Q: What does r²SCAN give for hexagonal NbNiSn [P6₃mc]?
A: The ΔHf is -0.20 eV per atom.

Task: estimate the r²SCAN+rVV10 result for Pb2NbS2 [R3m].
Answer: ΔHf -0.81 eV per atom

Task: estimate the r²SCAN+D4 result for rhombohedral Hg₃MoO₆ [R3m].
Answer: ΔHf -1.04 eV per atom

Task: estimate the r²SCAN result for orthorhombic SbB₅O₈F₂ [Cmc2₁].
Answer: ΔHf -2.48 eV per atom

Task: estimate the r²SCAN result for orthorhombic MgS₃ [Fdd2].
Answer: ΔHf -0.66 eV per atom

Q: What does r²SCAN+rVV10 give for rhombohedral zirconium monochloride [R3̄m]?
A: The ΔHf is -1.59 eV per atom.
In the lab, it shows a formation enthalpy of -63 kcal/mol (single crystal, 298.15 K).

Task: estimate the HSE06 result for monoclinic Sr₂Hg₂SeS₃ [Pm].
Answer: ΔHf -1.26 eV per atom

Q: What does r²SCAN give for cubic LuFeNiH₆ [F4̄3m]?
A: The ΔHf is -0.23 eV per atom.

Q: What does r²SCAN give for hexagonal WRu₂B₅ [P6̄m2]?
A: The ΔHf is -0.28 eV per atom.

Q: What does r²SCAN+rVV10 give for monoclinic TiTaTe₄ [P2/m]?
A: The ΔHf is -0.61 eV per atom.

Task: estimate the r²SCAN result for trigonal LiYMg₂Sn₂ [P3̄m1].
Answer: ΔHf -0.52 eV per atom

Task: estimate the r²SCAN+rVV10 result for orthorhombic LaPS [Pnma].
Answer: ΔHf -1.87 eV per atom